Calculated properties

diamond cubic Si, Se_{Si} defect, lowest-energy configuration for each charge state | DD-r2SCAN | isotropic principal value of the elastic dipole (positive if it expands the crystal) (charge 0): 2.6 eV
bare W(110) surface, MoCl5 adsorbed on a full inhibitor layer of diethyl sulfide (bound by Et2S → C2H5S* + C2H5*; 2.7 per nm²), cell footprint 1.48 nm² | rev-vdW-DF2//r2SCAN+rVV10 (remark: not checked against measurements; the inhibitors move aside, over an unknown barrier) | molecular adsorption energy (negative if bound): -3.50 eV
low-density non-crystalline InGaZnO4 (mass density 5.53 g/cm³), O atom (of a hydroxyl; neighbours Zn at 2.12 Å (which has 4 O), In at 2.17 Å (5 O), In at 2.21 Å (6 O); H at 0.986 Å; 0.99 Å from the defect) at interstitial H (charge +1; as a hydroxyl; nearest metals In at 2.5 Å, Zn at 2.6 Å, In at 2.6 Å, Zn at 2.7 Å and Ga at 2.9 Å) | r2SCAN (remark: such values missed their lab check; a learned potential made the glass; includes a lasting rearrangement of the glass) | quadrupole coupling C_Q of ¹⁷O: -4.64 MHz | field-gradient asymmetry η: 0.38
amorphous SiO2 with 4.1×10¹⁴ OH/cm², reaction [CHO2]* + HfCl4 → Cl* + [CHO2]HfCl3 at a full inhibitor layer of HCOOH (bound by HCOOH + OH* → CHO2* + H2O; 4.1 per nm²), A = 1.45 nm², P = 10 Pa | transition-state theory on rev-vdW-DF2//r2SCAN+rVV10 (remark: not checked against measurements; from a constrained structure, not a true saddle; one patch of a glass that a learned potential made; the slab has a lower form; with estimated vibrations) | log10 of the net rate per site in s⁻¹, ignoring competing reactions (150 °C): -4.6 | log10 of the net rate per site in s⁻¹, ignoring competing reactions (250 °C): -4.0 | log10 of the net rate per site in s⁻¹, ignoring competing reactions (350 °C): -3.5